monoclinic Al10Si2O19 [Pm] by r²SCAN → C11 205 GPa, C12 61.8 GPa, C13 83.0 GPa, C22 386 GPa, C23 96.7 GPa, C33 147 GPa
monoclinic Bi4Ti3O12 [Cc] by r²SCAN → C44 36.2 GPa, C55 65.9 GPa, C66 52.5 GPa, C15 8.3 GPa, C25 7.0 GPa, C35 6.5 GPa
Bi12SiO20 [I23] by r²SCAN → C11 131 GPa, C12 31.0 GPa, C44 22.9 GPa; vs experiment: C11 = 129.8 GPa (cubic, single crystal, 298 K), C12 = 30.2 GPa, C44 = 24.7 GPa
hexagonal CaP [P-62m] by r²SCAN → C11 106 GPa, C12 38.1 GPa, C13 26.9 GPa, C33 114 GPa, C44 35.7 GPa
CaZn2WN4 [Pmn21] by r²SCAN → C44 38.3 GPa, C55 60.1 GPa, C66 61.9 GPa
tetragonal K2FeP2O7 [P-42_1m] by r²SCAN+U and HSE06 → C11 106 GPa, C12 50.5 GPa, C13 28.8 GPa, C33 60.1 GPa, C44 20.9 GPa, C66 31.8 GPa
orthorhombic LaBS3 [Pna2_1] by r²SCAN → C11 59.2 GPa, C12 47.9 GPa, C13 45.7 GPa, C22 96.4 GPa, C23 37.1 GPa, C33 93.3 GPa
tetragonal ordered Mg0.2Cd0.8S [I-4] by r²SCAN+rVV10 and r²SCAN → C11 80.5 GPa, C12 50.6 GPa, C13 56.7 GPa, C33 74.6 GPa, C44 25.6 GPa, C66 19.6 GPa
LaAsS3 [Pna21] by r²SCAN → C11 79.8 GPa, C12 35.7 GPa, C13 37.0 GPa, C22 54.5 GPa, C23 34.6 GPa, C33 82.0 GPa
tetragonal Bi2Cu2O2SeS [P4mm] by r²SCAN → C11 160 GPa, C12 65.8 GPa, C13 62.7 GPa, C33 109 GPa, C44 28.1 GPa, C66 46.4 GPa
orthorhombic Y2CrVO8 [F222] by r²SCAN+U and HSE06 → C44 89.9 GPa, C55 52.1 GPa, C66 48.9 GPa
Zn2Sn2AsP3 [C2] by r²SCAN → C11 126 GPa, C12 52.4 GPa, C13 35.2 GPa, C22 107 GPa, C23 52.2 GPa, C33 125 GPa
tetragonal ordered AgGa0.5Al0.5Te2 [I-4] by r²SCAN+rVV10 and r²SCAN → C11 65.7 GPa, C12 41.5 GPa, C13 43.1 GPa, C33 61.0 GPa, C44 23.1 GPa, C66 23.8 GPa
BeCdSi2As4 [I-4] by r²SCAN → C16 0.9 GPa
monoclinic NbOBr2 [C2] by r²SCAN+rVV10 and r²SCAN → C46 -3.1 GPa
tetragonal ZnIn2GeN4 [I-42m] by r²SCAN → C11 214 GPa, C12 126 GPa, C13 133 GPa, C33 215 GPa, C44 104 GPa, C66 101 GPa